Crystal & Symmetry & System & expt. & Functional & Remark & Result \\
\hline
Y4Zn3Al & R-3m & Mg substituting for Zn (site 2 of 2), 16.7% Mg & - & DFT-PBEsol & - & electronic DOS in a window of about ±0.4 eV centered on the Fermi energy 0.805 states/eV per atom \\
kesterite ZnCu2GeTe4 & - & Co_Zn, 1 in 4 & - & DFT-PBEsol & doubtful & ΔE_sub 1.12 eV \\
LiYS2 & I41/amd & neutral Li-on-Y antisite, 32-atom cell & - & DFT-HSE06 & - & computed maximum gap around the Fermi energy 2.717 eV; computed energy separation between the highest filled and lowest empty states 0.000 eV; net spin magnetic moment per cell 2 Bohr magnetons; maximum local spin moment 0.158 Bohr magnetons \\
RbSbTe2 & R3m & neutral Sb interstitial, 28-atom cell & - & DFT-PBEsol & - & largest host-atom relaxation distance 1.406 Å \\
AlZr6As2 (10-10) & P-62m & 19.0 Å film & - & DFT-PBEsol & - & E_vac − EF 3.57 eV \\
Ni6Co6FeMn & P-6 & - & - & SevenNet-0 (machine-learned potential) & - & isotropic shear modulus μ (Hill approximation) 68.25 GPa; Young's modulus (Voigt–Reuss–Hill average) 178.7 GPa; highest zone-center phonon frequency of the computed cell 316.4 cm⁻¹; energy of mixing ΔE_mix (reference states: FeCo3Ni3 and MnCo3Ni3, both in space group P63/m) 13.06 meV/atom; νH 0.309; aggregate compressional wave velocity VP 5.285 km s⁻¹ \\
Cd2HgSSe2 & P3m1 & (11-20) surface, 6.4 Å film & - & DFT (LDA) & - & computed smallest direct gap 1.242 eV \\
TiSn3S6Se2 & C2 & I substituting for Se, 1 in 4 & - & DFT-HSE06 & - & computed maximum gap around the Fermi energy 0.994 eV; computed energy separation between the highest filled and lowest empty states 0.000 eV \\
AlPd2Zr3 & P4/mmm & - & - & HSE03 & - & electronic DOS in a window of about ±0.4 eV centered on the Fermi energy 0.777 states/eV per atom \\
WNb2TaS8 & Pmm2 & Cl_S (next to 1 Nb and 2 Ta), 1 in 16 & - & DFT-PBEsol & doubtful: it includes the strain energy of another functional's geometry & ΔE_sub -0.78 eV \\
GaAl2B3N6 (10-10) & P31m & 4.3 Å film & - & MACE-MPA-0 (machine-learned potential) & - & γ_surf 1.14 J/m^2 \\
Zn7HgS8 & Cm & H_i^{0}, 32-atom cell, from the pure elements & - & DFT-PBEsol & - & formation energy 1.52 eV \\
A15 V3Ir & Pm-3n & Au substituting for Ir, 1 in 8 & - & HISS & - & electronic DOS in a window of about ±0.4 eV centered on the Fermi energy 0.447 states/eV per atom \\
chalcopyrite copper gallium telluride & I-42d & Mn_Ga, 1 in 10 & undoped CuGaTe2 (chalcopyrite, I-42d): band gap = 1.2 eV (300 K) & r2SCANh & - & computed maximum gap around the Fermi energy 0.928 eV; maximum local spin moment 4.344 Bohr magnetons \\
Zn3YMg3 (0001) & P6_3/m & 6.8 Å film & - & N12-SX & - & E_vac − EF 3.66 eV \\
In4CdP4Se & R3m & - & - & vdW-DF-C09 & - & computed smallest direct gap 0.450 eV \\
Al6IrSi2 & P31m & - & - & DFT-PBEsol & doubtful & electronic DOS in a window of about ±0.4 eV centered on the Fermi energy 0.272 states/eV per atom \\
Co2Mn3O8 & C2/m & - & - & DFT-PBEsol & doubtful: the moment doesn't fit the electron count, so bands are partly filled on this k-mesh & electronic DOS in a window of about ±0.4 eV centered on the Fermi energy 0.485 states/eV per atom; DOS spin polarization near EF 56.05 %; maximum local spin moment 2.442 Bohr magnetons \\
TiWRu3CoNi2 & P-4m2 & - & - & DFT-r2SCAN & - & cell volume per atom 12.8 Å3/atom \\
Ga2Fe3 (10-11) & R-3m & 8.3 Å film & - & DFT-PBEsol & - & computed Eg 0.00 eV \\
Hg2CdC3N6 & C2/m & - & - & DFT-PBEsol & - & electron band mass 0.63 mₑ \\
D022 Pd3Nb & - & - & - & HSE12s & - & electronic DOS in a window of about ±0.4 eV centered on the Fermi energy 0.374 states/eV per atom \\
Au2Pd6Zr & C2/m & V_Pd^{0} (next to 3 Au and 9 Pd), 36-atom cell, from the pure elements & - & PET-MAD-S 1.6 (machine-learned potential) & - & formation energy 1.30 eV \\
AlCoLa & Pbcm & - & - & r2SCAN+rVV10 & - & computed Eg 0.00 eV \\
Sn2Ge2S3Se5 & Pm & nanosheet, 3 layers & - & PBEsol+D3 & doubtful & electron affinity 5.82 eV \\
SnZn4Au3Ba2 & C222 & Zn_Au^{0} (4-fold site), 30-atom cell & - & DFT-r2SCAN & - & average outward displacement of the defect's nearest neighbors -0.059 Å; largest host-atom relaxation distance 0.181 Å \\
ZnCo2Sc2 (100) & Immm & 7.9 Å film & - & MGGAC & - & E_vac − EF 3.99 eV \\
Ba5Sb3 & P6_3/mcm & Sb_i^{0}, 32-atom cell & - & MS0 & - & electronic DOS in a window of about ±0.4 eV centered on the Fermi energy 0.234 states/eV per atom \\
Ni3PdFe5Mn & P4mm & Mo_Fe (site 2 of 5), 10% Mo & - & DFT-PBEsol & doubtful & electronic DOS in a window of about ±0.4 eV centered on the Fermi energy 0.959 states/eV per atom; DOS spin polarization near EF -16.81 %; net spin magnetic moment per cell 19.89 Bohr magnetons; maximum local spin moment 2.725 Bohr magnetons \\
WIrO5 & Amm2 & V_O^{0} (next to 1 Ir and 1 W), 28-atom cell, from the pure elements & - & mBEEF & doubtful: it includes the strain energy of another functional's geometry & formation energy 3.74 eV \\
hexagonal diamond Si & P63/mmc & (10-11) surface, 7.3 Å film, hydrogen-capped & - & DFT (LDA) & doubtful: it includes the strain energy of another functional's geometry & surface formation energy with respect to the bulk and H2 molecules 0.214 J/m^2 \\
TaTi2Hf3N6 (010) & C2/m & 14.0 Å film & - & HISS & - & electronic DOS in a window of about ±0.2 eV centered on the Fermi energy 0.289 states/eV per atom \\